Relaxed structures from a DFT study of CO2 adsorbed on GaN(0001), with OH on three in four of the top Ga atoms and H2O on the rest

They can include metastable forms and reference structures, such as a clean host or a free molecule. Learned potentials proposed many of the starting structures, and made any amorphous part.

A slab (CGa48H24N48O14), relaxed in r2SCAN+rVV10 with the first 57 atoms held:
135
Lattice="11.0056 0 0 -5.5028 9.5311 0 0 0 29" pbc="T T F"
H 1.828 0.011 5
H -0.904 1.588 5.001
H 1.827 3.166 5.001
H 7.331 3.188 5
H 4.599 4.765 5.001
H 7.33 6.343 5
H 1.828 6.365 5.001
H -0.904 7.942 5.001
H 1.827 9.52 5.001
N 7.339 0.003 6.021
N 4.586 1.588 5.954
N 10.085 1.588 6.021
N 1.836 3.18 6.021
N 7.339 3.174 6.02
N -0.917 4.766 5.954
N 4.582 4.765 6.021
N -3.667 6.357 6.02
N 1.836 6.351 6.021
N -0.921 7.942 6.021
N 4.586 7.942 5.954
N -3.667 9.528 6.02
Ga 3.708 0.068 6.604
Ga 0.917 1.588 6.64
Ga 6.341 1.589 6.604
Ga 3.708 3.109 6.604
Ga -1.795 3.245 6.604
Ga 0.839 4.766 6.604
Ga 6.42 4.765 6.64
Ga -1.795 6.286 6.604
Ga 3.708 6.422 6.604
Ga 0.917 7.942 6.64
Ga 6.342 7.943 6.604
Ga 3.708 9.463 6.603
N 3.668 0 8.56
N 9.171 0 8.56
N 0.917 1.589 8.56
N 6.42 1.589 8.56
N -1.834 3.177 8.56
N 3.668 3.177 8.56
N 0.917 4.766 8.56
N 6.42 4.766 8.56
N -1.834 6.354 8.56
N 3.668 6.354 8.56
N -4.586 7.943 8.56
N 0.917 7.943 8.56
Ga 1.834 0 9.198
Ga 7.337 0 9.198
Ga -0.917 1.589 9.198
Ga 4.586 1.589 9.198
Ga 1.834 3.177 9.198
Ga 7.337 3.177 9.198
Ga -0.917 4.766 9.198
Ga 4.586 4.766 9.198
Ga -3.668 6.354 9.198
Ga 1.834 6.354 9.198
Ga -0.917 7.943 9.198
Ga 4.586 7.943 9.198
N -0.912 1.6 11.132
N 1.836 3.172 11.144
N 7.336 3.163 11.145
N -0.916 4.775 11.141
N 4.586 4.769 11.141
N 7.339 6.341 11.132
N 1.828 6.357 11.141
N -0.913 7.942 11.145
N 4.584 7.956 11.136
N -3.666 9.526 11.13
N 4.59 1.591 11.155
N 1.823 9.529 11.151
Ga 9.166 0.022 11.774
Ga 0.918 1.575 11.78
Ga 6.418 1.583 11.829
Ga -1.83 3.19 11.79
Ga 3.671 3.177 11.787
Ga 0.913 4.764 11.787
Ga 6.426 4.753 11.781
Ga -1.837 6.358 11.802
Ga 3.664 6.367 11.762
Ga -4.578 7.932 11.765
Ga 0.914 7.939 11.817
Ga -1.835 9.528 11.792
N 9.177 0.041 13.711
N 0.93 1.565 13.713
N -1.825 3.202 13.723
N 6.418 4.736 13.714
N 0.921 4.754 13.734
N -1.854 6.36 13.745
N 3.674 6.385 13.706
N 6.424 7.92 13.696
N -1.843 9.529 13.726
N 6.413 1.573 13.807
N 3.669 3.197 13.754
N 0.918 7.924 13.768
Ga 1.823 3.162 14.305
Ga 4.596 4.792 14.286
Ga 4.597 7.978 14.257
Ga -0.9 1.623 14.369
Ga 4.559 1.579 14.401
Ga 7.359 3.17 14.395
Ga -0.916 4.781 14.401
Ga 1.847 6.336 14.386
Ga 7.318 6.34 14.381
Ga -0.934 7.944 14.4
Ga -3.67 9.506 14.372
Ga 1.856 9.506 14.413
O 4.205 1.655 16.212
O -0.672 1.809 16.186
O 1.881 2.864 16.224
O 7.676 3.367 16.199
O -0.678 5.073 16.198
O 4.577 5.073 16.202
O 2.179 6.105 16.187
O 6.976 6.234 16.197
O -0.998 8.175 16.218
O 4.676 8.195 16.175
O -3.977 9.368 16.193
O 2.205 9.368 16.22
H 2.708 2.3 16.408
H 3.696 5.529 16.413
H 5.376 5.653 16.405
H 5.533 8.706 16.387
H 9.561 2.288 16.524
H 1.048 2.376 16.468
H 7.371 5.402 16.509
H 3.863 8.695 16.457
H 4.277 0.766 16.593
H 1.435 5.648 16.606
H -0.943 7.309 16.646
H -3.337 8.752 16.58
H -1.313 4.583 16.732
H 1.527 8.834 16.654
H 7.093 2.864 16.778
C 8.977 0.861 18.746
O 8.49 1.914 18.716
O 3.962 9.341 18.808

A slab (CGa48H24N48O14), relaxed in r2SCAN+rVV10 with the first 57 atoms held:
135
Lattice="11.0056 0 0 -5.5028 9.5311 0 0 0 29" pbc="T T F"
H 1.828 0.011 5
H -0.904 1.588 5.001
H 1.827 3.166 5.001
H 7.331 3.188 5
H 4.599 4.765 5.001
H 7.33 6.343 5
H 1.828 6.365 5.001
H -0.904 7.942 5.001
H 1.827 9.52 5.001
N 7.339 0.003 6.021
N 4.586 1.588 5.954
N 10.085 1.588 6.021
N 1.836 3.18 6.021
N 7.339 3.174 6.02
N -0.917 4.766 5.954
N 4.582 4.765 6.021
N -3.667 6.357 6.02
N 1.836 6.351 6.021
N -0.921 7.942 6.021
N 4.586 7.942 5.954
N -3.667 9.528 6.02
Ga 3.708 0.068 6.604
Ga 0.917 1.588 6.64
Ga 6.341 1.589 6.604
Ga 3.708 3.109 6.604
Ga -1.795 3.245 6.604
Ga 0.839 4.766 6.604
Ga 6.42 4.765 6.64
Ga -1.795 6.286 6.604
Ga 3.708 6.422 6.604
Ga 0.917 7.942 6.64
Ga 6.342 7.943 6.604
Ga 3.708 9.463 6.603
N 3.668 0 8.56
N 9.171 0 8.56
N 0.917 1.589 8.56
N 6.42 1.589 8.56
N -1.834 3.177 8.56
N 3.668 3.177 8.56
N 0.917 4.766 8.56
N 6.42 4.766 8.56
N -1.834 6.354 8.56
N 3.668 6.354 8.56
N -4.586 7.943 8.56
N 0.917 7.943 8.56
Ga 1.834 0 9.198
Ga 7.337 0 9.198
Ga -0.917 1.589 9.198
Ga 4.586 1.589 9.198
Ga 1.834 3.177 9.198
Ga 7.337 3.177 9.198
Ga -0.917 4.766 9.198
Ga 4.586 4.766 9.198
Ga -3.668 6.354 9.198
Ga 1.834 6.354 9.198
Ga -0.917 7.943 9.198
Ga 4.586 7.943 9.198
N -0.917 1.586 11.143
N 4.587 1.597 11.141
N 1.835 3.174 11.141
N 7.342 3.174 11.137
N -0.912 4.766 11.139
N 4.582 4.778 11.137
N 7.335 6.342 11.132
N 1.831 6.357 11.142
N -0.919 7.938 11.137
N 4.582 7.956 11.148
N -3.666 9.525 11.135
N 1.831 9.528 11.159
Ga 3.677 0.002 11.775
Ga 9.171 0.009 11.815
Ga 0.918 1.581 11.773
Ga 6.416 1.598 11.795
Ga -1.826 3.181 11.795
Ga 3.674 3.189 11.786
Ga 0.918 4.766 11.79
Ga 6.415 4.754 11.782
Ga -1.837 6.347 11.787
Ga 3.665 6.37 11.796
Ga 0.905 7.934 11.8
Ga 6.421 7.93 11.77
N 3.681 0.007 13.708
N 0.936 1.57 13.71
N 6.407 1.603 13.75
N -1.815 3.179 13.728
N 3.678 3.204 13.731
N 6.41 4.742 13.707
N 0.927 4.757 13.739
N -1.847 6.337 13.727
N 3.661 6.395 13.736
N -4.57 7.918 13.712
N 0.884 7.929 13.749
N 9.165 0.022 13.795
Ga 1.848 3.171 14.3
Ga 7.331 6.318 14.323
Ga -3.65 9.517 14.289
Ga 1.8 9.53 14.321
Ga -0.887 1.614 14.408
Ga 4.573 1.605 14.384
Ga 7.352 3.176 14.385
Ga -0.914 4.762 14.402
Ga 4.587 4.795 14.381
Ga 1.835 6.354 14.389
Ga -0.954 7.938 14.387
Ga 4.609 7.952 14.394
O 4.197 1.711 16.177
O -0.448 1.903 16.169
O 1.925 2.92 16.21
O 7.53 3.477 16.178
O -0.739 5.122 16.197
O 4.718 5.054 16.188
O 7.116 6.003 16.236
O 1.927 6.321 16.235
O -1.382 8.018 16.184
O 5.072 8.125 16.167
O -3.637 9.264 16.199
O 1.48 9.504 16.157
H 1.079 2.423 16.446
H 2.764 2.378 16.409
H 7.434 5.051 16.406
H 6.117 5.863 16.378
H -2.816 8.688 16.387
H -4.506 8.779 16.408
H 3.886 5.398 16.547
H 1.134 5.851 16.552
H -1.27 7.139 16.58
H 4.506 0.955 16.689
H -0.982 4.353 16.726
H 9.897 1.623 16.826
H 7.672 2.707 16.756
H 4.389 8.146 16.851
C 7.841 0.031 17.14
H 2.244 7.631 17.151
O 8.328 1.069 17.573
O 2.667 8.385 17.674
